Computed values

crystal; symmetry; functional; result
Bi4GeHg2Pb; No. 82; PBEsol; DOS within ~0.2 eV of EF 0.236 states/eV per atom
BaZnGa2Ge; I-4m2; HSE06; DOS within ~0.2 eV of EF 0.263 states/eV per atom
PdAg3; I4/mmm; r2SCAN; "DOS within ~0.2 eV of EF 0.262 states/eV per atom; mean Fermi speed 11.07 10⁵ m/s; ħω_p (directional average) 7.443 eV; ωp (basal plane) 7.291 eV; free-carrier plasma energy in the c direction 7.738 eV; (ρλ)_avg over directions 10.50 10⁻¹⁶ Ω m²"
HfRuCoAl; F-43m; PBEsol; "DOS within ~0.2 eV of EF 0.114 states/eV per atom; shear modulus (VRH average) 108.9 GPa; Young's modulus (Voigt–Reuss–Hill average) 277.6 GPa; single-crystal elastic constant C11 361.6 GPa; single-crystal elastic constant C12 126.8 GPa; single-crystal elastic constant C44 103.6 GPa"
Sc4PtAg3; P4/mmm; HSE06; DOS within ~0.2 eV of EF 0.614 states/eV per atom
Ni4GeSi; P4mm; r2SCAN; "DOS within ~0.2 eV of EF 0.234 states/eV per atom; ħω_p (directional average) 3.172 eV; ωp (basal plane) 3.284 eV; free-carrier plasma energy in the c direction 2.936 eV; (ρλ)_avg over directions 26.29 10⁻¹⁶ Ω m²; in-plane ρλ product 23.83 10⁻¹⁶ Ω m²"
C3GeSi4; No. 25; HSE06; DOS within ~0.2 eV of EF 0.078 states/eV per atom
Mg2NiSi; No. 194; MS-PBEl; DOS within ~0.2 eV of EF 0.334 states/eV per atom